## Yb3Rh4Ge13 in Pm-3n
r2SCAN results
states at the Fermi level per eV per atom of its element (Yb 5d): 0.25
states at the Fermi level per eV per atom of its element (Yb 4f): 1.19
states at the Fermi level per eV per atom of its element (Rh 4d): 0.26
states at the Fermi level per eV per atom of its element (Ge 4s): 0.060
states at the Fermi level per eV per atom of its element (Ge 4p): 0.33

## InTiS2 in R-3m
r2SCAN results
states at the Fermi level per eV per atom of its element (In 5s): 0.14
states at the Fermi level per eV per atom of its element (In 5p): 0.35
states at the Fermi level per eV per atom of its element (Ti 3d): 1.32
states at the Fermi level per eV per atom of its element (S 3p): 0.11

## tetragonal ScGa₆ intermetallic in P4/nbm, #125
r2SCAN results
states at the Fermi level per eV per atom of its element (Sc 3d): 0.37
states at the Fermi level per eV per atom of its element (Ga 4s): 0.029
states at the Fermi level per eV per atom of its element (Ga 4p): 0.12

## monoclinic Ag₃AuZn₂ intermetallic in C2/m, #12
r2SCAN results
states at the Fermi level per eV per atom of its element (Ag 4d): 0.039
states at the Fermi level per eV per atom of its element (Au 5d): 0.060
states at the Fermi level per eV per atom of its element (Zn 3d): 0.005

## trigonal cesium silver lead fluoride (Cs₃Ag₂PbF₉) in P3̄m1, #164
r2SCAN results
states at the Fermi level per eV per atom of its element (Ag 4d): 0.99
states at the Fermi level per eV per atom of its element (Pb 6s): 0.31
states at the Fermi level per eV per atom of its element (Pb 6p): 0.029
states at the Fermi level per eV per atom of its element (F 2p): 0.18

## tetragonal Er₅Pt₂Bi intermetallic in I4/mcm, #140
r2SCAN results
states at the Fermi level per eV per atom of its element (Er 5d): 0.89
states at the Fermi level per eV per atom of its element (Pt 5d): 0.13
states at the Fermi level per eV per atom of its element (Bi 6s): 0.018
states at the Fermi level per eV per atom of its element (Bi 6p): 0.14

## tetragonal yttrium nickel gold arsenide (Y₂Ni₄AuAs₃) in P4̄m2, #115
r2SCAN results
states at the Fermi level per eV per atom of its element (Y 4d): 0.56
states at the Fermi level per eV per atom of its element (Ni 3d): 0.67
states at the Fermi level per eV per atom of its element (Au 5d): 0.13
states at the Fermi level per eV per atom of its element (As 4s): 0.028
states at the Fermi level per eV per atom of its element (As 4p): 0.32

## tetragonal Au₄Sr₂GeSi₃ in P4̄m2, #115
r2SCAN results
states at the Fermi level per eV per atom of its element (Sr 4d): 0.31
states at the Fermi level per eV per atom of its element (Au 5d): 0.12
states at the Fermi level per eV per atom of its element (Ge 4s): 0.11
states at the Fermi level per eV per atom of its element (Ge 4p): 0.34
states at the Fermi level per eV per atom of its element (Si 3p): 0.48

## orthorhombic neptunium iridium phosphide (NpIr₅P₂) in Immm, #71
r2SCAN results
states at the Fermi level per eV per atom of its element (Np 6d): 0.14
states at the Fermi level per eV per atom of its element (Np 5f): 0.33
states at the Fermi level per eV per atom of its element (Ir 5d): 0.28
states at the Fermi level per eV per atom of its element (P 3p): 0.051

## monoclinic NiAu₃Zn₆ intermetallic in P2₁/m, #11
r2SCAN results
states at the Fermi level per eV per atom of its element (Ni 3d): 0.60
states at the Fermi level per eV per atom of its element (Au 5d): 0.066
states at the Fermi level per eV per atom of its element (Zn 3d): 0.006

## cubic K₃Ag intermetallic in Fm3̄m, #225
r2SCAN results
states at the Fermi level per eV per atom of its element (Ag 4d): 0.007

## monoclinic barium indium germanide (Ba₃In₂Ge₄) in C2/m, #12
r2SCAN results
states at the Fermi level per eV per atom of its element (Ba 5d): 0.55
states at the Fermi level per eV per atom of its element (In 5s): 0.045
states at the Fermi level per eV per atom of its element (In 5p): 0.40
states at the Fermi level per eV per atom of its element (Ge 4s): 0.029
states at the Fermi level per eV per atom of its element (Ge 4p): 0.26

## chalcopyrite TlCuS2 in I-42d
r2SCAN results
states at the Fermi level per eV per atom of its element (Tl 6s): 0.00
states at the Fermi level per eV per atom of its element (Tl 6p): 0.001
states at the Fermi level per eV per atom of its element (Cu 3d): 0.030
states at the Fermi level per eV per atom of its element (S 3p): 0.018

## tetragonal lanthanum platinum zinc germanide (LaPtZnGe₂) in P4/nmm, #129
r2SCAN results
states at the Fermi level per eV per atom of its element (La 5d): 0.41
states at the Fermi level per eV per atom of its element (La 4f): 0.079
states at the Fermi level per eV per atom of its element (Pt 5d): 0.19
states at the Fermi level per eV per atom of its element (Zn 3d): 0.010
states at the Fermi level per eV per atom of its element (Ge 4s): 0.032
states at the Fermi level per eV per atom of its element (Ge 4p): 0.25

## hexagonal Ta₄Co₃ intermetallic in P6/mmm, #191
r2SCAN results
states at the Fermi level per eV per atom of its element (Ta 5d): 0.94
states at the Fermi level per eV per atom of its element (Co 3d): 0.84

## orthorhombic rhodium boride (RhB) in Pnma, #62
r2SCAN results
states at the Fermi level per eV per atom of its element (Rh 4d): 0.14
states at the Fermi level per eV per atom of its element (B 2p): 0.045

## cubic SnFeCaSrO₆ in F4̄3m, #216
r²SCAN+U results
states at the Fermi level per eV per atom of its element (Sr 4d): 0.002
states at the Fermi level per eV per atom of its element (Ca 3d): 0.001
states at the Fermi level per eV per atom of its element (Fe 3d): 0.30
states at the Fermi level per eV per atom of its element (Sn 5s): 0.002
states at the Fermi level per eV per atom of its element (Sn 5p): 0.028
states at the Fermi level per eV per atom of its element (O 2p): 0.17

## orthorhombic platinum silicide (Pt₃Si₂) in Cmcm, #63
r2SCAN results
states at the Fermi level per eV per atom of its element (Pt 5d): 0.22
states at the Fermi level per eV per atom of its element (Si 3p): 0.26

## Zr4C2S in R-3m
r2SCAN results
states at the Fermi level per eV per atom of its element (Zr 4d): 0.51
states at the Fermi level per eV per atom of its element (C 2p): 0.087
states at the Fermi level per eV per atom of its element (S 3p): 0.036

## hexagonal InSc₄GeC₂ in P6̄m2, #187
r2SCAN results
states at the Fermi level per eV per atom of its element (Sc 3d): 0.24
states at the Fermi level per eV per atom of its element (In 5s): 0.071
states at the Fermi level per eV per atom of its element (In 5p): 0.55
states at the Fermi level per eV per atom of its element (Ge 4s): 0.021
states at the Fermi level per eV per atom of its element (Ge 4p): 0.32
states at the Fermi level per eV per atom of its element (C 2p): 0.017

## orthorhombic Ti₂Co₃Pt₃ intermetallic in Pmmm, #47
r2SCAN results
states at the Fermi level per eV per atom of its element (Ti 3d): 0.18
states at the Fermi level per eV per atom of its element (Co 3d): 0.49
states at the Fermi level per eV per atom of its element (Pt 5d): 0.087

## monoclinic In₃Ga₂Sn₂ intermetallic in C2/m, #12
r2SCAN results
states at the Fermi level per eV per atom of its element (In 5s): 0.12
states at the Fermi level per eV per atom of its element (In 5p): 0.28
states at the Fermi level per eV per atom of its element (Ga 4s): 0.080
states at the Fermi level per eV per atom of its element (Ga 4p): 0.23
states at the Fermi level per eV per atom of its element (Sn 5s): 0.062
states at the Fermi level per eV per atom of its element (Sn 5p): 0.39

## Mg2TiTaN4 in P2/m
r2SCAN results
states at the Fermi level per eV per atom of its element (Ti 3d): 0.85
states at the Fermi level per eV per atom of its element (Ta 5d): 0.59
states at the Fermi level per eV per atom of its element (N 2p): 0.11

## tetragonal niobium ruthenium tin boride (Nb₂Ru₅SnB₂) in P4/mbm, #127
r2SCAN results
states at the Fermi level per eV per atom of its element (Nb 4d): 0.63
states at the Fermi level per eV per atom of its element (Ru 4d): 0.29
states at the Fermi level per eV per atom of its element (Sn 5s): 0.009
states at the Fermi level per eV per atom of its element (Sn 5p): 0.057
states at the Fermi level per eV per atom of its element (B 2p): 0.072